rev-vdW-DF2//r2SCAN+rVV10 predicts that the reaction H(g) + Br* → HBr(g) (abstraction by a radical) at a surface Si atom on Br/Si(111) (1.15 nm² cell) (remark: r2SCAN+rVV10 missed its lab check on barriers; a structure isn't fully relaxed; its electronic state is in doubt) has an activation barrier (from the adsorbed state) of 0.00 eV, a transition-state energy (relative to the separated reactants) of -0.67 eV and a reverse barrier (from the adsorbed products) of 0.19 eV.
RPBE//r2SCAN+rVV10 gives the etch step (*O)Si(CH3)3 + HF(g) + NH3(g) → (*O)SiF(CH3)2 + CH4(g) + NH3(g) (HF replacing CH3, with NH3 as the proton's relay) on α-cristobalite SiO2(101) surface with 2.4 trimethylsiloxy groups/nm² and 2.4 OH/nm² (1.63 nm² cell) (remark: r2SCAN+rVV10 missed its lab check on barriers; a higher saddle may lie on the way) an activation barrier (from the adsorbed state) of 2.22 eV, a transition-state energy (relative to the separated reactants) of 1.71 eV and a reverse barrier (from the adsorbed products) of 3.51 eV.